Computed values

| compound | case | theory | remark | energy of the transition state less that on the clean surface, both relative to the gas [eV] |
|---|---|---|---|---|
| decomposition of surface-bound SiH(CH3)3 to surface-bound Si(CH3)3 and H on Mo(110) with 10.7 coadsorbed Si atoms per nm² | lateral cell area: 1.12 nm² | RPBE//rev-vdW-DF2 | the clean surface's value is doubtful | -0.23 |
| the reaction CH3CH2I* → CH2CH2I* + H* on Ru(0001) precovered with 1.3 hfac per nm² | 1.59 nm² cell, hfac: hexafluoroacetylacetonate | optB88-vdW//rev-vdW-DF2 | the same calculation in rev-vdW-DF2 missed its lab check on clean surfaces' barriers; a reactant or product has no intact minimum; the clean surface's cell may differ in width; the clean surface's value is doubtful; further bonds break past the saddle | -0.22 |
| reaction Ni(dmap)2* → Ni(dmap)* + dmap* on Ni/Si-terminated NiSi(111) precovered with 3.9 CH3 per nm² | 1.54 nm² cell, dmap: 1-dimethylamino-2-propoxide | r2SCAN+rVV10//rev-vdW-DF2 | the same calculation in rev-vdW-DF2 missed its lab check on clean surfaces' barriers; the barrier may be far too high, as the path may not begin at the reactant's lowest pose; the saddle has no imaginary mode on a rigid slab; the layer rearranges into a higher form than its reference, and a lower one may exist; the clean surface was searched harder than the layer; DFT didn't follow the whole path | 4.28 |
| decomposition of HCOOH* into HCOO* and H* over Ir(211) with MeCp preadsorbed at 1.6 × 10¹⁴ cm⁻² | lateral cell area: 1.82 nm² | RPBE//rev-vdW-DF2 | the clean surface's cell may differ in width | 0.12 |
| reaction Cu(Me-amd)* → Cu* + Me-amd* on Al-terminated θ-CuAl2(001) precovered with 2.7 CH3CH(CH2)CH3 per nm² | 1.46 nm² cell, Me-amd: N,N'-dimethylacetamidinate | r2SCAN+rVV10//rev-vdW-DF2 | the same calculation in rev-vdW-DF2 missed its lab check on clean surfaces' barriers; the saddle has no imaginary mode on a rigid slab; the surface itself rearranges; the search may have missed a lower arrangement of the layer; the clean surface was searched harder than the layer | -0.44 |
| reaction Rh(MeCp)(chd)* → Rh(cyclo[CH2CHCHCHCHCH])(MeCp)* + H* on Rh(211) precovered with 7.9 NH per nm² | 1.78 nm² cell, chd: 1,3-cyclohexadiene | rev-vdW-DF2 | this method missed its lab check on clean surfaces' barriers; the barrier may be too low, as DFT didn't follow the whole path; it binds differently on the clean surface; the clean surface's value is doubtful | 4.01 |
| the reaction Si2Cl6* → 2 SiCl3* on Si-terminated tetragonal MoSi2(112) precovered with 3.0 (Cp) per nm² | 1.65 nm² cell | optB88-vdW//rev-vdW-DF2 | the same calculation in rev-vdW-DF2 missed its lab check on clean surfaces' barriers; the surface itself rearranges; the layer rearranges into a higher form than its reference, and a lower one may exist; the search may have missed a lower arrangement of the layer; the clean surface's value is doubtful; DFT didn't follow the whole path; the clean surface's cell may differ in width; further bonds break past the saddle | 1.26 |
| reaction Co(acac)2* → Co(CH3C(O)CHC(CH2)O)(acac)* + H* on Si-terminated CoSi2(111) precovered with 4.0 CH3 per nm² | 1.49 nm² cell, acac: acetylacetonate | optB88-vdW//rev-vdW-DF2 | the same calculation in rev-vdW-DF2 missed its lab check on clean surfaces' barriers; the surface itself rearranges; it binds differently on the clean surface | 0.55 |
| TaF* → Ta* + F* on Al-terminated Al3Ta(110) with 9.3 C/nm² precoverage | lateral cell area: 1.4 nm² | r2SCAN+rVV10//rev-vdW-DF2 | the same calculation in rev-vdW-DF2 missed its lab check on clean surfaces' barriers; the layer has a lower arrangement that the search missed; the barrier may be too high, as the path starts above the reactants' lowest state; the saddle has no imaginary mode on a rigid slab; the surface itself rearranges; counts from the reactant's rearranged layer; the top may be too high, as its layer is in a higher form than the reactant's; the search may have missed a lower arrangement of the layer; may include a further rebuilding of the surface; the barrier may be too low, as DFT didn't follow the whole path | -1.65 |
| the reaction SiCl4* → SiCl3* + Cl* on Si-terminated tetragonal WSi2(112) precovered with 4.8 Cl per nm² | 1.24 nm² cell | rev-vdW-DF2 | this method missed its lab check on clean surfaces' barriers; the barrier may be too high, as the path starts above the reactants' lowest state; the surface itself rearranges; the layer rearranges into a higher form than its reference, and a lower one may exist; the clean surface's value is doubtful | 1.40 |
| H2* → 2 H* on the (111) facet of NiSi2, Si-terminated and precovered with 7.8 Cl per nm² | lateral cell area: 1.15 nm² | rev-vdW-DF2 | this method missed its lab check on clean surfaces' barriers; a stray imaginary mode, so a lower structure may lie near; DFT didn't follow the whole path; it binds differently on the clean surface | 0.33 |
| reaction Ni(tmeda)Cl2* → NiCl2* + tmeda* on Al/Ni-terminated NiAl(110) precovered with 5.5 C2H5 per nm² | 1.64 nm² cell, tmeda: tetramethylethylenediamine | rev-vdW-DF2 | this method missed its lab check on clean surfaces' barriers; the layer has a lower arrangement that the search missed; the search may have missed a lower arrangement of the layer; the clean surface's value is doubtful; DFT didn't follow the whole path; it binds differently on the clean surface | 0.92 |